First-principles data

Co₂Ga₃ [P-3m1, No. 164], (01-11) slab
functional: DFT (r2SCAN)
workfunction: 4.5 eV

Nb₃CrMn₂AlSi₂ [Amm2, No. 38], (1 4 0) slab
functional: DFT (r2SCAN)
workfunction: 4.2 eV